First-principles data

| Compound | Symmetry | Case | Theory | Remark | Result |
|---|---|---|---|---|---|
| La2Co4SbAs3 | Amm2, #38 | - | WC | - | magnetic moment per atom 0.35 μB per atom |
| LaHSe2 | P21/m, #11 | - | PBEsol | - | lowest zone-center optical phonon frequency (negative if imaginary) -132.2 cm⁻¹; average high-frequency dielectric constant 6.676; zero-frequency electronic refractive index (directional average) 2.584 |
| ordered Si0.5Ge0.125Sn0.375 | Cm, #8 | -1% uniaxial strain along [100] | SevenNet-l3i5 (machine-learned potential) | - | average volume per atom 25.8 Å³ per atom |
| ordered W1.5Mo0.5Ru | Cmmm, #65 | - | revTPSS | doubtful: it includes the strain energy of another functional's geometry | ΔHf 0.20 eV/atom |